Ga3AlP4 (P-43m), interstitial As, an ordered alloy
functional: r²SCAN
remark: the guest may have taken a host atom's site
distance from the As atom to its nearest neighbour, P (charge +1): 2.33 Å

bilayer of GaSe-type In2SSe (Se-In-In-S from the bottom) on GaSe-type In2SSe (S-In-In-Se from the bottom) in AbbA AccA stacking, stacking sequence read from the bottom up, capital letters denote anions
functional: HSE06-D3(BJ) on r²SCAN+rVV10 geometries
remark: not checked against measurements; sensitive to the layer spacing, which this method didn't relax
energy relative to AbbA BaaB stacking: 121.83 meV per unit cell

Rh_i in amorphous Zr2Al2O7, defect charge +3, EF at mid-gap, mean over cells (lowest-energy site in each)
functional: r²SCAN+rVV10 on r²SCAN geometries
remark: not checked against measurements; a learned potential made the glass
solution energy (against bulk Rh): 3.12 eV
solution energy (against a free Rh atom): -2.67 eV

isolated Co adatom on 2 ML of pseudomorphic Cu on Rh(111)
functional: transition-state theory on r²SCAN+rVV10 with PBEsol's prefactor
remark: not checked against measurements; the program warned about an electronic state; the slab's magnetism may be an artefact; the added element's arrangement is assumed; the prefactor is assumed, and may be tenfold off
rate per path of exchange with a surface atom (25 °C): 96 s⁻¹
rate per path of exchange with a surface atom (100 °C): 12000 s⁻¹
rate per path of exchange with a surface atom (250 °C): 3.1e+06 s⁻¹
rate per path of exchange with a surface atom (400 °C): 6.7e+07 s⁻¹

monoclinic hafnium oxide, Hf-site Mg neighboring Hf-site Nb, charge -1, atom: Mg with 7 O at 2.05 to 2.44 Å, part of the defect
functional: PBEsol ΔSCF on r²SCAN geometries
remark: such values missed their lab check, which had only other elements; the frozen core may make Mg's shifts 10 to 20% too large
core-level Mg 2p binding-energy shift (relative to Mg on Hf's site at charge -2): 0.36 eV

diamond cubic silicon, substitutional Au dopant neighboring a substitutional In dopant, charge 0, spin 1, about C3v symmetry, nucleus: Si with 3 Si at 2.34 to 2.36 Å and 1 Au at 2.40 Å, 2.4 Å from the atom with the most spin, mean of 3 alike
functional: DD-PBE0 on HSE06 geometries
remark: the ground state is unsure; the isotropic part lacks core polarization
isotropic ²⁹Si hyperfine coupling a: -30.8 MHz
axial ²⁹Si hyperfine coupling b (A∥ = a + 2b): -13.3 MHz

unsupported (111) nanosheet comprising 6 cationic layers of orthorhombic Pca21-Hf0.5Zr0.5O2, polar axis c, Hf and Zr in alternate planes, with 1 × (OH⁻ added on the positive face and H⁺ added on the negative face), doped with 2 Y for Hf and 1 O vacancy per 45 Å² cell, dopants in the middle layers
functional: r²SCAN on r²SCAN+rVV10 geometries
remark: not checked against measurements; the doped film is only metastable
solution energy (taking up bixbyite Y2O3 and giving off monoclinic HfO2): 0.348 eV per Y

subsurface F_i at the Al-terminated γ-TiAl(110) surface, indices of the four-atom cell, the most weakly bound atom of an adsorbed layer of 4.4 F atoms/nm² (3 per cell), with the others left on the surface, most stable site up to 2.15 Å deep
functional: RPBE on rescaled rev-vdW-DF2 geometries
remark: the same calculation in rev-vdW-DF2 missed its lab check on pure metals
energy relative to F on the surface: 2.62 eV

amorphous Ga-Zn oxide (Ga:Zn = 5:1), Zn atom (bonded to 4 O; 3.21 Å from the defect) at interstitial H (charge -1; as a hydroxyl; nearest metals Ga at 2.3 Å, Ga at 2.4 Å, Ga at 2.4 Å, Zn at 2.7 Å and Ga at 3.1 Å)
functional: HSE06 on r²SCAN geometries
remark: such values missed their lab check; a learned potential made the glass; metals trap two of the electrons; includes a lasting rearrangement of the glass
quadrupole coupling C_Q of ⁶⁷Zn: -21.3 MHz

hydroxylated α-Al2O3(0001), with 15.3 bridging OH per nm², N atom (in a molecule with no bond to the surface; bonded to 2 N; accepting an H bond from O) of intact adsorbed benzotriazole, coverage 0.73 per nm²
functional: PBEsol ΔSCF on r²SCAN+rVV10 geometries
remark: not checked against measurements
core-level N 1s binding-energy shift (relative to N bonded to 2 N in gaseous benzotriazole): -1.28 eV

RuSi (Pm-3m), interstitial Fe
functional: r²SCAN
remark: not checked against measurements
solution energy (against bulk Fe): 6.36 eV

tin-doped InSb (F-43m) with a dopant concentration of 9.0×10²⁰ atoms/cm³ (6.25% of the indium replaced), periodically repeated neutral impurity, at the pure host's r2SCAN+rVV10 lattice constants, SOC not included
functional: HSE06 on r²SCAN geometries
remark: not checked against measurements; the mass is rough, as the band is strongly mixed
band velocity relative to the undoped band's (corrected for the array's band folding, at the Fermi surface): 1.01

(0001) face of β-Si3N4 bearing 6.0 NH2 and 6.0 NH per 100 Å², reaction N-H* + Mg(EtCp)2 → N-Mg(EtCp)* + EtCpH (first ligand exchange), 1.50 nm² surface cell
functional: r²SCAN+rVV10
remark: not checked against measurements; a ligand has slipped in that state
adsorption energy before reaction (negative if bound): -0.82 eV

OH⁻-mediated Si–O bond breaking with N(CH3)4⁺ participation in the SiO2 model compound Si(OSiH3)3-OSiH3 in water, 3 extra explicit H2O, [preassociated etchant] = 1 M, associative mechanism
functional: ωB97M-V/SMD//B3LYP-D4
remark: this method missed its lab check
electronic energy of the reactant complex relative to the separated reactants: -32.2 kJ/mol
electronic energy of the first transition state relative to the separated reactants (Si-O forms): -37.9 kJ/mol
electronic energy of the intermediate relative to the separated reactants (adduct): -104.2 kJ/mol
electronic energy of the second transition state relative to the separated reactants (Si-O breaks): -66.0 kJ/mol
electronic energy of the product complex relative to the separated reactants: -96.1 kJ/mol

Si-H oxidation of Si(OH)3-H by H2SO5(aq), extra explicit H2O: 3, etchant: 1 M and preassociated, oxidation: multistep
functional: LC-ωPBE-D3(BJ)/SMD//B3LYP-D4
remark: this method missed its lab check; the change with temperature is unreliable
log10 of the Eyring rate per bond in s⁻¹ (80 °C, 1 mol/L of preassociated etchant): -5.2
log10 of the Eyring rate per bond in s⁻¹ (130 °C, 1 mol/L of preassociated etchant): -4.1

4H-SiC (P63mc), Mg on Si's site next to interstitial F, 4H polytype, charge -1, on the Si site with 4 C at 1.88 to 1.89 Å
functional: r²SCAN
remark: such values missed their lab check
initial-state C 1s binding-energy shift from the perfect crystal (mean over 2 atoms 2.2 Å from the defect's centre): -1.82 eV
initial-state C 1s binding-energy shift from the perfect crystal (one atom 2.3 Å from the defect's centre, the lower in value of 2 sorts there): -1.66 eV
initial-state C 1s binding-energy shift from the perfect crystal (one atom 2.3 Å from the defect's centre, the higher in value of 2 sorts there): 1.37 eV
initial-state Si 2p binding-energy shift from the perfect crystal (one atom 2.9 Å from the defect's centre): -0.63 eV
initial-state Si 2p binding-energy shift from the perfect crystal (mean over 2 atoms 3.1 Å from the defect's centre, the lower in value of 2 sorts there): -0.64 eV
initial-state Si 2p binding-energy shift from the perfect crystal (one atom 3.1 Å from the defect's centre, the higher in value of 2 sorts there): -0.25 eV

dangling bond of N3≡Ga• type near the Al0.25Ga0.75N(0001)/Al2O3 interface, 0.9 Å into the Al0.25Ga0.75N from interface 1, the Ga face, (0001), of Al0.25Ga0.75N against Al2O3, total charge 0, reaction: among the atoms of Ga-F + H2O, a step that breaks Ga-F, O-Al, Al-F and O-H and forms O-H, Al-O and Al-F
functional: HISS
remark: one path at one site in one model; a more direct path may be much lower; the reactants have a lower arrangement; not checked against measurements
forward barrier: 0.80 eV

amorphous In-Ga-Zn oxide (In:Ga:Zn = 2:3:1), O atom (of a hydroxyl; neighbours Ga at 1.88 Å (which has 4 O), Ga at 1.95 Å (5 O); H at 1.011 Å; 1.01 Å from the defect) at interstitial H (charge +1; as a hydroxyl; nearest metals Ga at 2.3 Å, Ga at 2.5 Å, Ga at 2.5 Å, Ga at 2.9 Å and Zn at 3.0 Å), 1 eV broadening, energy scale calibrated to ZnO's measured peak
functional: LAK with a full core hole on r²SCAN geometries
remark: such values missed their lab check; a learned potential made the glass; includes a lasting rearrangement of the glass
onset of the O K-edge absorption (where the cross-section reaches 0.25 Mb): 533.91 eV
centroid of the O K-edge absorption (over 528 to 548 eV): 540.09 eV
peak energy of the O K-edge absorption (1st of 3 peaks): 534.9 eV
peak energy of the O K-edge absorption (2nd of 3 peaks): 538.7 eV
peak energy of the O K-edge absorption (3rd of 3 peaks): 540.8 eV

the gas-phase protolysis YCp3 + HI → YCp2I + CpH
functional: transition-state theory with Eckart tunneling on ωB97M-V//ωB97X-D3(BJ)
remark: this method missed its lab check on rates
log10 of the reaction probability per collision (100 °C, high-pressure limit): -4.7
log10 of the reaction probability per collision (200 °C, high-pressure limit): -4.5
log10 of the reaction probability per collision (300 °C, high-pressure limit): -4.4
log10 of the reaction probability per collision (400 °C, high-pressure limit): -4.3

amorphous In-Ga-O with In:Ga = 2:1, O atom (neighbours In at 2.09 Å (which has 4 O), In at 2.11 Å (6 O), In at 2.29 Å (5 O), In at 2.49 Å (7 O); 2.86 Å from the defect) at an O vacancy holding two H (charge 0; as two H on metals; the missing O was bonded to 2 In and 2 Ga; nearest metals In at 1.9 Å, Ga at 2.1 Å, In at 2.1 Å, Ga at 2.9 Å and Ga at 3.4 Å)
functional: r²SCAN
remark: not checked against measurements; a learned potential made the glass; includes a lasting rearrangement of the glass; with the core hole its sign may differ
initial-state O 1s binding-energy shift (relative to its element's mean in the defect-free film): -0.62 eV
initial-state O 1s binding-energy shift (relative to the same atom without the defect): -0.39 eV

homogeneous gas-phase protolytic reaction between RuCl4 and H2O2 producing Ru(OOH)Cl3 and HCl
functional: PBE0-D3(BJ)//ωB97X-D3(BJ)
remark: the same calculation in ωB97M-V missed its lab check on activation energies; a ground state's spin is unsure; spin-contaminated; part of the path wasn't followed, so the barrier may be higher
activation enthalpy at 298 K (from separated reactants, singlet path): 11.9 kJ/mol

adsorbate-free Al(111), surface Al atom (bonded to 6 Al, and to Cl of the adsorbate; 0.4 Å above the adsorbate-free surface's top heavy atom; one of 2 alike) beside reacted Cl2 (split into 2 × Cl (on Al)), θ = 0.91 nm⁻²
functional: r²SCAN+rVV10
remark: other products may be lower
shortest bond length Al-Al: 2.85 Å
longest bond length Al-Al: 2.86 Å
bond length Al-Cl (to the adsorbate): 2.18 Å

wurtzite AlN co-doped with Ga (4.17% of cation sites) and Gd (4.17% of cation sites), stress-free, Al44Ga2Gd2N48 SQS supercell, one configuration, monodomain
functional: LDA
remark: the same calculation in r2SCAN+rVV10 missed its lab check
piezoelectric constant d33: 6.6 pm/V
piezoelectric constant d31: -2.8 pm/V
piezoelectric constant d15: -3.7 pm/V
piezoelectric constant d33,f of a clamped film (along c): 4.70 pm/V

a single Au adatom on Ni(100)
functional: r²SCAN+rVV10
remark: this method missed its lab check on metal adatoms
adsorption energy from the free atom (negative if bound): -4.012 eV

initially bare ZrN(100), after adsorbing 1.2 Br per nm², removal of one surface atom as ZrBr(g), 0.84 nm² cell
functional: RPBE//r²SCAN+rVV10
remark: not checked against measurements; an upper bound
removal energy (at the easiest site found, with any ligands taken from the surface): 7.71 eV

Ba-substituted Pbca HfO2 (antipolar orthorhombic), Ba/(all cations) = 6.25%, compensating O vacancy site fraction = 3.12%, on a (111) polar-phase template at 0% epitaxial strain, in its own energetically favored orientation, one Hf30Ba2O62 quasirandom configuration
functional: r²SCAN+rVV10
mean Bader charge of Ba: 1.53 e
mean Bader charge of Hf: 2.72 e
mean Bader charge of O: -1.36 e

bare (100) face of TiN, surface Ti atom (bonded to 5 N, and to C of the adsorbate; 0.1 Å below the adsorbate-free surface's top heavy atom) beside intact adsorbed MgCp2, θ = 0.86 nm⁻²
functional: PBEsol ΔSCF on r²SCAN+rVV10 geometries
remark: its lab check passed, but had no case like this; partly dissociated, with a bond stretched by over 18%
core-level Ti 2p3/2 binding-energy shift (relative to the substrate's own line): 0.09 eV

β-Ga2O3 (C2/m), Li on Ga's site next to Zr on Ga's site, charge +1, spin 1, on the Ga site with 4 O at a mean 1.84 Å and the Ga site with 6 O at a mean 2.00 Å, about C1 symmetry, nucleus: Ga with 6 O at 1.93 to 2.06 Å, 2.01 Å from the atom with the most spin
functional: PBEsol on HSE06 geometries
quadrupole coupling eQVzz/h of ⁶⁹Ga: 10.6 MHz
net spin on the atom (in its Voronoi cell): -0.006 electrons

clean (110) surface of molybdenum, one impact of a neutral 25 eV Kr atom, at normal incidence, aiming point 0.1 Å from the highest Mo atom, line of incidence 0.10 Å from surface Mo and 1.47 Å from Mo at a depth of 2.1 Å, substrate at 0 K, depths relative to the highest substrate atom, positive into the substrate
functional: r²SCAN molecular dynamics
remark: one trajectory, not a mean
distance from the projectile to its nearest atom (at 79.9 fs): 3.23 Å
distance from the projectile to its nearest atom (at 119.8 fs): 3.69 Å
distance from the projectile to its nearest atom (at 155 fs): 4.16 Å
distance from the projectile to its nearest atom (at 191 fs): 4.65 Å

rutile SnO2 (P42/mnm), In on Sn's site next to Sb on Sn's site, charge +1, spin 1/2, about Cs symmetry, nucleus: In with 6 O at 2.10 to 2.28 Å, part of the defect, 2.28 Å from the atom with the most spin
functional: HSE06
remark: the isotropic part lacks core polarization
isotropic ¹¹⁵In hyperfine coupling a: -45.9 MHz
axial ¹¹⁵In hyperfine coupling b (A∥ = a + 2b): -1.80 MHz

amorphous oxide with a metal composition of In:Ga:Zn = 3:2:1, Ga atom (bonded to 4 O; 3.48 Å from the defect) at an O vacancy holding one H (charge -1; as H on metal; the missing O was bonded to 1 In, 2 Ga and 1 Zn; nearest metals Ga at 1.8 Å, In at 1.9 Å, Ga at 2.3 Å, Zn at 2.3 Å and Ga at 3.5 Å)
functional: LAK on r²SCAN geometries
remark: such values missed their lab check; a learned potential made the glass; metals trap two of the electrons, and in HSE06 such forms are almost never as stable as charge +1
quadrupole coupling C_Q of ⁷¹Ga: -11.6 MHz

HfZrO4 (Pc), Sc on Hf's site next to Si on Hf's site, polar orthorhombic phase, Hf and Zr in alternate (001) planes, charge 0, spin 1/2, about C1 symmetry, nucleus: Zr with 7 O at 2.01 to 2.50 Å, 2.5 Å from the atom with the most spin
functional: PBEsol on HSE06 geometries
remark: a lower, rearranged state exists; the isotropic part is numerically unsure by about 3 MHz; the isotropic part lacks core polarization
isotropic ⁹¹Zr hyperfine coupling a: 1.99 MHz